A Hf–vacancy defect pair (HfAl–VAl) in aluminum nitride (charge +1, spin 3/2, about Cs symmetry, nucleus: Al with 4 N at 1.87 to 1.88 Å, 1.87 Å from the atom with the most spin, mean of 2 alike) was studied in r2SCAN on HSE06 geometries (remark: the ground state is unsure), where its quadrupole coupling eQVzz/h of ²⁷Al equals -2.42 MHz and its net spin on the atom (in its Voronoi cell) equals -0.002 electrons.

Co on Al's site in alpha-Al2O3 [R-3c] (charge -2, spin 1, about C3 symmetry, nucleus: Al with 6 O at 1.90 to 1.93 Å, 2.6 Å from the atom with the most spin) was studied in r2SCAN on HSE06 geometries, where its quadrupole coupling eQVzz/h of ²⁷Al equals 0.98 MHz and its net spin on the atom (in its Voronoi cell) equals -0.003 electrons.